Simulation summary

- DyMgPd in P-62m: r²SCAN free-carrier plasma energy without interband screening 3.48 eV, lowest bare plasma energy over all polarisations 2.93 eV, first (lowest) plasmon energy 11.83 eV, plasmonic FOM (−Re ε/Im ε) at 633 nm 0.55, solar-weighted absorptance of an optically thick sample 35 %, daylight transmittance of a 10 nm film 33 %
- InNYZr2 in P4/mmm: r²SCAN free-carrier plasma energy without interband screening 3.52 eV, lowest bare plasma energy over all polarisations 3.34 eV, first (lowest) plasmon energy 8.89 eV, solar-weighted absorptance of an optically thick sample 48 %, daylight transmittance of a 10 nm film 18 %, width of the energy range where the principal components of Re ε differ in sign 0.00 eV
- ordered Hf0.5Ti0.5Pd7 in P4/mmm: r²SCAN free-carrier plasma energy without interband screening 4.10 eV, lowest bare plasma energy over all polarisations 3.62 eV, first (lowest) plasmon energy 8.47 eV, plasmonic FOM (−Re ε/Im ε) at 633 nm 0.20, solar-weighted absorptance of an optically thick sample 36 %, daylight transmittance of a 10 nm film 17 %
- Ba6Ag5Ge in Immm: r²SCAN free-carrier plasma energy without interband screening 2.66 eV, lowest bare plasma energy over all polarisations 2.35 eV, first (lowest) plasmon energy 8.65 eV, solar-weighted absorptance of an optically thick sample 49 %, daylight transmittance of a 10 nm film 43 %, width of the energy range where the principal components of Re ε differ in sign 0.00 eV
- Hf2MnPt in P4/mmm: r²SCAN free-carrier plasma energy without interband screening 5.46 eV, lowest bare plasma energy over all polarisations 5.02 eV, first (lowest) plasmon energy 14.02 eV, plasmonic FOM (−Re ε/Im ε) at 633 nm 0.27, solar-weighted absorptance of an optically thick sample 38 %, daylight transmittance of a 10 nm film 33 %
- Ag2Au6Ga in Immm: r²SCAN free-carrier plasma energy without interband screening 5.91 eV, lowest bare plasma energy over all polarisations 4.95 eV, plasmonic FOM (−Re ε/Im ε) at 633 nm 1.2, solar-weighted absorptance of an optically thick sample 27 %, daylight transmittance of a 10 nm film 35 %, width of the energy range where the principal components of Re ε differ in sign 0.00 eV
- TiCrGaC in P-6m2: r²SCAN free-carrier plasma energy without interband screening 3.07 eV, lowest bare plasma energy over all polarisations 1.65 eV, first (lowest) plasmon energy 13.88 eV, solar-weighted absorptance of an optically thick sample 47 %, daylight transmittance of a 10 nm film 22 %, width of the energy range where the principal components of Re ε differ in sign 0.12 eV
- Ag2Mg10Y in Fmmm: r²SCAN free-carrier plasma energy without interband screening 4.83 eV, lowest bare plasma energy over all polarisations 4.53 eV, first (lowest) plasmon energy 10.41 eV, plasmonic FOM (−Re ε/Im ε) at 633 nm 0.62, solar-weighted absorptance of an optically thick sample 25 %, daylight transmittance of a 10 nm film 20 %